Q: What does r²SCAN give for Nb$_4$SiSe$_8$ (space group #160)?
A: The distance between the nearest silicon and selenium atoms is 2.35 Å and the distance between the nearest niobium and selenium atoms is 2.51 Å.

Q: What does r²SCAN give for VRhIrGa (space group I-4m2)?
A: The main component V$_{zz}$ of the EFG tensor at Ga is 0.98 ×10²¹ V/m², the EFG asymmetry (Ga) is 0.34, the magnitude of the Ga quadrupole coupling constant is 4.03 MHz and the highest Ga NQR frequency is 2.06 MHz.

Task: estimate the r²SCAN result for Ca$_4$Al$_3$Ge (space group #25).
Answer: closest Al–Al contact distance 2.61 Å, distance between the nearest aluminum and germanium atoms 2.62 Å, distance between the nearest calcium and germanium atoms 3.19 Å and distance between the nearest calcium and aluminum atoms 3.21 Å

Q: What does r2SCAN+rVV10 give for Ba$_7$SrAu$_3$ (space group #8)?
A: The resistivity × MFP, worst axis is 50.3 ×10⁻¹⁶ Ω m² and the current spin polarisation P is -18 %.